DFT results

Task: estimate the PBEsol result for YSc2N3 (space group Immm).
Answer: lattice parameter a 3.250 Å, lattice constant b 4.629 Å, lattice parameter c 9.775 Å, volumetric mass density 4.988 g/cc, average nearest-neighbor distance 2.257 Å and minimum interatomic distance 2.229 Å

Task: estimate the PBE result for W incorporated on the vanadium sublattice in rutile VO2 (1 in 8).
Answer: density of electronic states g(E) within roughly 0.4 eV on either side of the Fermi level 0.470 states/eV per atom, spin polarisation near the Fermi level 84.50 %, total spin magnetic moment of the cell 8.999 Bohr magnetons and largest on-site spin moment 1.062 Bohr magnetons

Q: What does PBE give for the (001) surface of LaNbO4 (space group I41/a) (11.7 Å film)?
A: The electron affinity is 3.01 eV.

Task: estimate the r2SCAN result for a (110)-oriented YScN2 surface (space group P4/mmm) (4.7 Å film).
Answer: VBM depth below vacuum 2.88 eV

Task: estimate the PBE result for RuCoPdNiSi8 (space group Cm).
Answer: density of electronic states g(E) within roughly 0.4 eV on either side of the Fermi level 0.291 states/eV per atom

Q: What does LDA give for a sheet of Ta3BrCl7 (remark: doubtful)?
A: The E_vac − EF is 4.21 eV.

Q: What does SevenNet-l3i5 (machine-learned potential) give for Y4In3Cu (space group Im-3m)?
A: The formation energy is -0.42 eV per atom.

Task: estimate the r2SCAN result for a (001)-oriented C49 ZrSi2 surface (5.5 Å film).
Answer: E_vac − EF 4.33 eV
Measurements on ZrSi2 (Cmcm) find a work function of 3.8 eV (298 K).